{"formula": "La3Cu4P4", "sg": "Immm", "xc": "r2SCAN+D3(BJ)-ATM", "near-Fermi-level density of states (DOS, window half-width ≈ 0.4 eV) [states/eV per atom]": 0.366}
{"formula": "TiNbZn2", "sg": "#123", "case": "neutral C interstitial defect, 32-atom cell", "xc": "HSEsol", "near-Fermi-level density of states (DOS, window half-width ≈ 0.4 eV) [states/eV per atom]": 0.460}